hydroxylated α-cristobalite SiO2(101) (single silanols, 4.9 OH/nm²), surface O atom (bonded to Si, and to Si of the adsorbate; 0.1 Å above the adsorbate-free surface's top heavy atom) beside the adsorbed product of the step O-SiHCl2* + NH3 → O-SiHCl(NH2)* + HCl (earlier: SiHCl3 binds at O-H and loses Cl as HCl), coverage = 0.61/nm2 | HSE06 ΔSCF on r²SCAN+rVV10 geometries (remark: its lab check passed, but had no case like this; the product may have lower forms) | core-level O 1s binding energy (from the vacuum level of the adsorbate-free surface, calibrated to one measured line): 538.21 eV | core-level O 1s binding-energy shift (relative to the substrate's own line): 0.26 eV
hydroxylated (-111) surface of monoclinic HfO2 with 2.3 terminal and 2.3 bridging OH groups per nm², O atom (in C4H13N2OZr; bonded to H and Zr) of the adsorbed product of the step O-Zr(NMe2)3* + H2O → O-Zr(NMe2)2(OH)* + HNMe2 (earlier: Zr(NMe2)4 binds at O-H and loses NMe2 as HNMe2), coverage = 0.76/nm2 | r²SCAN ΔSCF on r²SCAN+rVV10 geometries (remark: its lab check passed, but had no case like this; the product may have lower forms) | core-level O 1s binding energy (from the vacuum level of the adsorbate-free surface, calibrated to one measured line): 536.63 eV | core-level O 1s binding-energy shift (relative to the substrate's own line): 1.43 eV | initial-state part of the O 1s shift (relative to the substrate's own line): 0.17 eV | final-state (screening) part of the O 1s shift (relative to the substrate's own line): 1.26 eV
bare anatase TiO2(101), O atom (bonded to C, and to Ti of the surface; one of 2 alike) of intact adsorbed Mo(CO)6, coverage 0.86 per nm² | r²SCAN ΔSCF on r²SCAN+rVV10 geometries (remark: its lab check passed, but had no case like this) | core-level O 1s binding energy (from the vacuum level of the adsorbate-free surface, calibrated to one measured line): 539.47 eV | core-level O 1s binding-energy shift (relative to the substrate's own line): 3.89 eV | initial-state part of the O 1s shift (relative to the substrate's own line): 2.71 eV | final-state (screening) part of the O 1s shift (relative to the substrate's own line): 1.18 eV
hydroxylated bixbyite In2O3(111), with 3.4 bridging OH per nm², surface O atom (bonded to 2 In, and to Hf of the adsorbate; 0.4 Å below the adsorbate-free surface's top heavy atom) beside reacted Hf(NMe2)4 (turned into C8H25HfN4 (with H from the slab, on In and O)), coverage 0.56 per nm² | r²SCAN ΔSCF on r²SCAN+rVV10 geometries (remark: its lab check passed, but had no case like this; other products may be lower) | core-level O 1s binding energy (from the vacuum level of the adsorbate-free surface, calibrated to one measured line): 533.81 eV | core-level O 1s binding-energy shift (relative to the substrate's own line): -0.06 eV | initial-state part of the O 1s shift (relative to the substrate's own line): 0.13 eV | final-state (screening) part of the O 1s shift (relative to the substrate's own line): -0.19 eV
hydroxylated (0001) slab of wurtzite ZnO (bridging OH: 5.6 nm⁻²), surface O atom (bonded to H and Zn; accepting an H bond from N, accepting an H bond from O; 0.6 Å above the adsorbate-free surface's top heavy atom; one of 2 alike) beside intact adsorbed NH3, coverage = 0.92/nm2 | PBEsol ΔSCF on r²SCAN+rVV10 geometries (remark: the slab has an unscreened polarization field; the slab's own field lowers the top's lines by roughly 0.2 eV against the substrate's; a bond of the surface opens) | core-level O 1s binding energy (from the vacuum level of the adsorbate-free surface, calibrated to one measured line): 534.02 eV | core-level O 1s binding-energy shift (relative to the substrate's own line): 0.49 eV
bare (010) β-Ga2O3, O atom (in CHO2; bonded to C, and to Ga of the surface; one of 2 alike) of reacted HCOOH (split into CHO2 (on Ga) and H (on O)), coverage = 0.73/nm2 | PBEsol ΔSCF on r²SCAN+rVV10 geometries (remark: its lab check passed, but had no case like this; the surface is metastable, as it has a lower form; other products may be lower) | core-level O 1s binding energy (from the vacuum level of the adsorbate-free surface, calibrated to one measured line): 538.91 eV | core-level O 1s binding-energy shift (relative to the substrate's own line): 2.48 eV
amorphous Al2O3 capacitor with TaN(001) electrodes and 4.8 excess O atoms per nm², O atom (bonded to 3 Al at 1.77 to 2.11 Å; 2.1 Å from the defect's centre; 3.4 Å into the amorphous Al2O3 from the electrode's outer plane) at an O vacancy (2.0 Å into the amorphous Al2O3 from the electrode's outer plane) in a stack | r²SCAN ΔSCF (remark: atoms' shifts narrowly missed their lab check; one small model of the interface; the stack has a lower, rebuilt form; includes a wider rearrangement of the stack; the oxide's binding energies are probably too high) | core-level O 1s binding energy (from the Fermi level, calibrated to one measured line): 532.00 eV
orthorhombic Hf0.5Zr0.5O2 MIM structure with W(001) electrodes, O atom (bonded to 1 Hf at 1.98 Å and 1 Zr at 1.99 Å with an angle of 153°; 2.8 Å from the defect's centre; 4.2 Å into the orthorhombic Hf0.5Zr0.5O2 from the electrode's outer plane that the polarization points away from) at N on O's site (1.8 Å into the orthorhombic Hf0.5Zr0.5O2 from the electrode's outer plane that the polarization points away from) in a stack | PBEsol ΔSCF on r²SCAN geometries (remark: atoms' shifts narrowly missed their lab check; one small model of the interface; the oxide's binding energies are probably too high) | core-level O 1s binding energy (from the Fermi level, calibrated to one measured line): 530.28 eV
La2O3(0001) (hexagonal, hydroxylated, 10.0 OH/nm²), surface O atom (bonded to H and 2 La; accepting an H bond from O; 0.1 Å below the adsorbate-free surface's top heavy atom) beside reacted SiH2I2 (split into H2ISi (on O) and I (on La)), coverage = 0.83/nm2 | r²SCAN ΔSCF on r²SCAN+rVV10 geometries (remark: its lab check passed, but had no case like this; one of several forms of this termination; the surface is metastable, as it has a lower form; other products may be lower; a little less sure, as it converged slowly) | core-level O 1s binding energy (from the vacuum level of the adsorbate-free surface, calibrated to one measured line): 534.44 eV
dimerized Si(100) (2×1) with a monolayer of H, one on each dimer atom, O atom (in NO; bonded to N) of reacted NO (inserted into a surface Si-Si bond), coverage = 0.85/nm2 | r²SCAN ΔSCF on r²SCAN+rVV10 geometries (remark: its lab check passed, but had no case like this; other products may be lower; less sure, as electrons probably drifted into a level that the hole pulls down; about the mean of a spin-split line) | core-level O 1s binding energy (from the vacuum level of the adsorbate-free surface, calibrated to one measured line): 534.87 eV
(2×1)-reconstructed Si0.5Ge0.5(100) with each dimer atom capped by a single Cl, O atom (in Cl2MoO2; bonded to Mo) of reacted MoO2Cl2 (turned into Cl3MoO2 (with Cl from the slab, on Si)), coverage = 0.82/nm2 | HSE06 ΔSCF on r²SCAN+rVV10 geometries (remark: its lab check passed, but had no case like this; one random arrangement of the alloy; other products may be lower; less sure, as electrons probably drifted into a level that the hole pulls down) | core-level O 1s binding energy (from the vacuum level of the adsorbate-free surface, calibrated to one measured line): 537.08 eV
pristine α-Al2O3(0001), surface O atom (bonded to 3 Al, and to C of the adsorbate; 0.1 Å below the adsorbate-free surface's top heavy atom) beside intact adsorbed CH2, coverage = 0.73/nm2 | HSE06 ΔSCF on r²SCAN+rVV10 geometries | core-level O 1s binding energy (from the vacuum level of the adsorbate-free surface, calibrated to one measured line): 536.74 eV | core-level O 1s binding-energy shift (relative to the substrate's own line): 1.50 eV